Computed values

MS2 gives Ag₃Pt (Pm3̄m) (+1.5% equibiaxial strain in (001)) (remark: doubtful) an electronic density of states near the Fermi level (within about 0.2 eV) of 0.287 states/eV per atom.
PW91 predicts that LaTiO₃ (Pm3̄m) (constrained to the LaCoO₃ lattice) has an electronic density of states near the Fermi level (within about 0.2 eV) of 0.367 states/eV per atom.
r2SCAN+rVV10 predicts that PbSi₃C₂Ge₂ (Cmm2) (under uniaxial strain of -1% in the [001] direction) has an electronic density of states near the Fermi level (within about 0.2 eV) of 0.253 states/eV per atom.
r2SCAN+D3(BJ) predicts that rock-salt GeC (Fm3̄m) has an electronic density of states near the Fermi level (within about 0.2 eV) of 0.387 states/eV per atom, an average band velocity magnitude at E_F of 7.119 10⁵ m/s and a relative energy vs. the Imm2 polymorph of 406.6 meV atom⁻¹.
DFT (LDA) gives AuLiGa (F-43m) (on the lattice of AuZnGa) an electronic density of states near the Fermi level (within about 0.2 eV) of 0.420 states/eV per atom, an average band velocity magnitude at E_F of 8.937 10⁵ m/s, a G_Hill of 2.02 GPa, an E_Hill of 5.99 GPa, a C11 of 76.14 GPa and a C12 of 69.54 GPa.
DFT-PBEsol gives ordered Co₂Ge₀.₅Sn₀.₅ (P6̄m2) an electronic density of states near the Fermi level (within about 0.2 eV) of 1.373 states/eV per atom, a spin polarization around the Fermi energy of -43.66 % and a largest on-site spin moment of 0.708 μB.
revTPSS gives NiCo₂SiGe (P3m1) (under +2.25% shear between [112̄0] and [0001]) an electronic density of states near the Fermi level (within about 0.2 eV) of 0.760 states/eV per atom.
DFT-r2SCAN gives LaNi₂BiSi (I4mm) an electronic density of states near the Fermi level (within about 0.2 eV) of 0.552 states/eV per atom.
DFT (LDA) predicts that IrAg2CuAl2 (P-4m2) (at 16 GPa) has an electronic density of states near the Fermi level (within about 0.2 eV) of 0.302 states/eV per atom.
rSCAN gives ordered Sr₀.₅Ca₀.₅ReBi₂ (P4mm) an electronic density of states near the Fermi level (within about 0.2 eV) of 0.666 states/eV per atom.
DFT-PBE predicts that TiHfCN (R3m) (under uniaxial strain of +1% in the [112̄0] direction) has an electronic density of states near the Fermi level (within about 0.2 eV) of 0.312 states/eV per atom, an average band velocity magnitude at E_F of 6.382 10⁵ m/s, a strain energy of 1.454 meV atom⁻¹ and a σ (uniaxial, tension positive) of 4.290 GPa.
rev-vdW-DF2 gives Pb₄C₃Ge (Amm2) (-1% equibiaxial strain in (010)) an electronic density of states near the Fermi level (within about 0.2 eV) of 0.190 states/eV per atom, a strain energy of 1.663 meV atom⁻¹ and an average in-plane normal stress (+ tensile, − compressive) of -1.165 GPa.